DFT results

PET-OMAD-S (machine-learned potential) predicts that Cd₂SSe(110) surface [P4/mmm] (thickness t = 8.3 Å) has a surface formation energy of 0.32 J m⁻².